rMS-RPBEl gives FeCoPt4Ni4 [P4mm] (remark: doubtful: it includes the strain energy of another functional's geometry) a formation energy of -0.1 eV/atom. DFT (PBEsol) gives WHf2O6 [C2] (remark: doubtful) a formation energy of -2.5 eV/atom. DFT (PBEsol) predicts that BiCuSeTe [#160] has a formation energy of 0.0 eV/atom. r2SCAN meta-GGA gives CoLaY [#71] (remark: doubtful: it includes the strain energy of another functional's geometry) a formation energy of 0.0 eV/atom. rev-vdW-DF2 gives FeGa [Pm-3m] a formation energy of -0.1 eV/atom. HSE06 hybrid DFT predicts that Ag2AlY [#225] has a formation energy of -0.4 eV/atom. SCAN+rVV10 predicts that MgCdS2 [P3m1] has a formation energy of -1.2 eV/atom. HSE06 hybrid DFT predicts that Au2BiInNi [#156] has a formation energy of 0.1 eV/atom. vdW-DF-cx predicts that GeRh2SiSr [#8] (remark: doubtful: it includes the strain energy of another functional's geometry) has a formation energy of -0.9 eV/atom. r2SCAN meta-GGA predicts that Cu2LiSbSe4 [#121] has a formation energy of -0.5 eV/atom. AM05 predicts that Cd3HfRh8 [#156] has a formation energy of -0.2 eV/atom. DFT (PBEsol) predicts that OSbSe [#139] has a formation energy of -0.7 eV/atom. RPA@PBEsol predicts that NiOs2W [#123] (remark: doubtful: it includes the strain energy of another functional's geometry) has a formation energy of 0.1 eV/atom. r2SCAN+SOC gives Au7HfPt [#44] a formation energy of -0.2 eV/atom. DFT (PBEsol) predicts that Hf7Rh6 [#166] has a formation energy of -0.7 eV/atom. AM05 predicts that BePb3S4 [#121] has a formation energy of -0.4 eV/atom.